Calculated properties

Crystal & Space group & System & Theory & Remark & log10 of the vacancy-to-host-atom ratio at which half of the boron is trapped at 100 °C & log10 of the vacancy-to-host-atom ratio at which half of the boron is trapped at 400 °C & log10 of the vacancy-to-host-atom ratio at which half of the boron is trapped at 800 °C \\
\hline
titanium disilicide & Cmcm & B trapped at a vacancy of Si, the lowest of the inequivalent Si sites & RPBE on rescaled r2SCAN geometries & not checked against measurements & -34.7 & -19.7 & -12.8 \\